Calculated properties

compound  case  functional  remark  result
amorphous Ga-Zn mixed oxide with a molar Ga-to-Zn ratio of 1:5  Zn atom (bonded to 4 O at 1.90 to 2.16 Å), defect-free, melt-quenched sample 6  LAK on r2SCAN geometries  such values missed their lab check; a learned potential made the glass  quadrupole coupling C_Q of ⁶⁷Zn -19.7 MHz
InGaZnO4 (amorphous, low density, 5.53 g/cm³)  Zn atom (neighbours O at 1.94, 1.97, 1.99 and 2.10 Å; nearest metal Zn at 2.93 Å; 3.66 Å from the defect) at interstitial H (charge +1; as a hydroxyl; nearest metals Ga at 2.3 Å, Zn at 2.3 Å, Zn at 2.7 Å, Ga at 2.8 Å and In at 3.0 Å)  r2SCAN  such values missed their lab check; a learned potential made the glass; the sign means little, as η is near 1  quadrupole coupling C_Q of ⁶⁷Zn 21.1 MHz; field-gradient asymmetry η 0.93
amorphous Ga-Zn mixed oxide with a molar Ga-to-Zn ratio of 1:2  Zn atom (bonded to 4 O; 3.80 Å from the defect) at an O vacancy holding one H (charge -1; as H on metal; the missing O was bonded to 4 Zn; nearest metals Zn at 1.7 Å, Zn at 2.0 Å, Zn at 2.3 Å, Zn at 2.7 Å and Zn at 3.3 Å)  r2SCAN  such values missed their lab check; a learned potential made the glass; it may ionize in a larger cell; metals trap two of the electrons, and in HSE06 such forms are almost never as stable as charge +1; includes a lasting rearrangement of the glass  quadrupole coupling C_Q of ⁶⁷Zn 31.6 MHz; field-gradient asymmetry η 0.78
amorphous In-Zn mixed oxide with a molar In-to-Zn ratio of 5:1  Zn atom (bonded to 5 O; 3.66 Å from the defect) at interstitial H (charge -1; as H on metal; nearest metals In at 1.8 Å, In at 2.1 Å, In at 2.8 Å, In at 3.1 Å and In at 3.2 Å)  r2SCAN  such values missed their lab check; a learned potential made the glass; usually not the lowest form at this charge; the sign means little, as η is near 1  quadrupole coupling C_Q of ⁶⁷Zn 15.4 MHz; field-gradient asymmetry η 0.91
amorphous In-Zn mixed oxide with a molar In-to-Zn ratio of 1:5  Zn atom (bonded to 4 O at 2.00 to 2.15 Å), defect-free, melt-quenched sample 6  r2SCAN with semicore states  such values missed their lab check; a learned potential made the glass  quadrupole coupling C_Q of ⁶⁷Zn 16.1 MHz
amorphous In-Zn mixed oxide with a molar In-to-Zn ratio of 1:3  Zn atom (bonded to 4 O; 3.46 Å from the defect) at an O vacancy holding two H (charge 0; as two H on metals; the missing O was bonded to 1 In and 3 Zn; nearest metals In at 2.0 Å, Zn at 2.1 Å, Zn at 2.1 Å, Zn at 2.3 Å and In at 3.3 Å)  LAK on r2SCAN geometries  such values missed their lab check; a learned potential made the glass  quadrupole coupling C_Q of ⁶⁷Zn 14.5 MHz
amorphous oxide with a metal composition of In:Ga:Zn = 1:1:4  Zn atom (bonded to 4 O; 3.77 Å from the defect) at interstitial H (charge +1; as a hydroxyl; nearest metals Zn at 2.3 Å, Ga at 2.6 Å, Ga at 2.7 Å, In at 2.9 Å and Zn at 2.9 Å)  LAK on r2SCAN geometries  such values missed their lab check; a learned potential made the glass  quadrupole coupling C_Q of ⁶⁷Zn -21.4 MHz
amorphous In-Zn mixed oxide with a molar In-to-Zn ratio of 1:2  Zn atom (bonded to 4 O; 3.43 Å from the defect) at interstitial H (charge +1; as a hydroxyl; nearest metals Zn at 2.2 Å, In at 2.5 Å, In at 2.7 Å, Zn at 2.8 Å and Zn at 2.9 Å)  LAK on r2SCAN geometries  such values missed their lab check; a learned potential made the glass  quadrupole coupling C_Q of ⁶⁷Zn -13.9 MHz
amorphous oxide with a metal composition of In:Ga:Zn = 2:1:3  Zn atom (bonded to 4 O at 1.93 to 2.01 Å), defect-free, melt-quenched sample 3  r2SCAN with semicore states  such values missed their lab check; a learned potential made the glass  quadrupole coupling C_Q of ⁶⁷Zn 25.4 MHz
amorphous Ga-Zn mixed oxide with a molar Ga-to-Zn ratio of 1:1  Zn atom (bonded to 4 O at 1.86 to 2.00 Å), defect-free, melt-quenched sample 4  LAK on r2SCAN geometries  such values missed their lab check; a learned potential made the glass  quadrupole coupling C_Q of ⁶⁷Zn -14.0 MHz
amorphous In-Zn mixed oxide with a molar In-to-Zn ratio of 2:1  Zn atom (neighbours O at 1.91, 1.97, 2.04 and 2.06 Å; nearest metal Zn at 2.89 Å; 3.25 Å from the defect) at interstitial H (charge +1; as a hydroxyl; nearest metals Zn at 2.4 Å, In at 2.6 Å, In at 2.8 Å, In at 2.9 Å and In at 3.0 Å)  HSE06 on r2SCAN geometries  such values missed their lab check; a learned potential made the glass; the structure isn't a minimum in HSE06  quadrupole coupling C_Q of ⁶⁷Zn 29.1 MHz; field-gradient asymmetry η 0.82
amorphous oxide with a metal composition of In:Ga:Zn = 1:4:1  Zn atom (bonded to 4 O at 1.90 to 2.05 Å), defect-free, melt-quenched sample 4  LAK on r2SCAN geometries  such values missed their lab check; a learned potential made the glass  quadrupole coupling C_Q of ⁶⁷Zn 19.5 MHz
amorphous oxide with a metal composition of In:Ga:Zn = 1:3:6  Zn atom (bonded to 5 O; 3.13 Å from the defect) at interstitial H (charge -1; as H on metal; nearest metals In at 1.8 Å, Zn at 1.9 Å, Zn at 2.5 Å, Zn at 3.0 Å and Zn at 3.0 Å)  LAK on r2SCAN geometries  such values missed their lab check; a learned potential made the glass; usually not the lowest form at this charge  quadrupole coupling C_Q of ⁶⁷Zn 37.0 MHz